First-principles data

When AsCdMg₂P [#115] (superlattice period 2 + 2) is calculated with MACE-MPA-0 (machine-learned potential), the bulk modulus is 57 GPa.
When a nanosheet of Sb₂Se₂Te (parallel bilayer, Se-on-Se stacking) is calculated with DFT (LDA), the binding energy of the two layers is 0.115 J/m².
When Al₂CoNi [#123] is calculated with DFT-PBEsol, the formation energy is -0.64 eV per atom.
We ran HSE06@PBE on a nanosheet of Bi₂STe₂ (parallel bilayer, Te-on-Te stacking) and found that its ionization energy is 5.54 eV.
We ran WC on CoFe₄ [#87] and found that its density of states within about 0.4 eV of the Fermi level is 0.830 states/eV per atom, its spin polarisation near the Fermi level is 12.30 % and its largest spin moment on one atom is 2.413 μB.
When a nanosheet of ordered In₀.₅Ga₀.₅S (2L, θ = 180°, S atop Ga) is calculated with HSE06@PBE (remark: doubtful), the ionization energy is 6.19 eV.
We ran DFT-PBEsol on GeSi₄Sn [#51] (superlattice period 2 + 2) (remark: doubtful) and found that its shear modulus (Hill average) is 48.80 GPa, its Young's modulus (Hill average) is 121.0 GPa, its Poisson's ratio (Hill average) is 0.239, its Vickers hardness (empirical estimate) is 7.368 GPa, its longitudinal speed of sound in a polycrystal is 6.182 km/s and its transverse speed of sound in a polycrystal is 3.619 km/s.
We ran DFT (LDA) on CdHgS₂Se₂Zn₂ [#156] (superlattice period 1 + 1) (remark: doubtful: it includes the strain energy of another functional's geometry) and found that its formation energy is -0.57 eV per atom.
We ran DFT-PBE on MnFeCo6 [Pmm2] (1 + 1 superlattice) (remark: doubtful) and found that its magnetic moment is 1.05 μB per atom.
When SnGeS3Se [P3m1] (2 + 2 superlattice) is calculated with r²SCAN+D3(BJ) (remark: doubtful: it includes the strain energy of another functional's geometry), the formation energy is -0.38 eV per atom.
We ran DFT-PBEsol on AlGaIn₂P₄ [#25] and found that its volume is 22.7 Å³ per atom.
When Ga₂NPV₄ [#187] (superlattice period 2 + 2) is calculated with SCAN (remark: doubtful: it includes the strain energy of another functional's geometry), the formation energy is -0.57 eV per atom.
We ran DFT-r2SCAN on Cu₆N₂PdRh [#123] (superlattice period 1 + 1) (remark: doubtful) and found that its density of states within about 0.4 eV of the Fermi level is 0.397 states/eV per atom.
We ran PBE+D3(BJ) on a nanosheet of SnTe₂Zn (remark: doubtful) and found that its ionization energy is 5.60 eV.
When BaO₆SnSrZr [#25] (superlattice period 2 + 2) is calculated with HSE06@PBE, the theoretical band gap is 4.92 eV.
When a sheet of TiSe2 (two layers, parallel, Se over a deeper Se) is calculated with DFT-r2SCAN, the density of states within about 0.2 eV of the Fermi level is 0.238 states/eV per atom.